Computed values

Ir2(SO4)3 (space group R-3, #148) by r²SCAN => closest S–O contact distance 1.47 Å, closest Ir–O contact distance 2.02 Å
Y2Rh5Ga4 (space group Fmmm) by r²SCAN => perceptual lightness L* 80, CIELAB a* (+ red, − green) 2, CIELAB b* 5, C* (CIELAB color) 5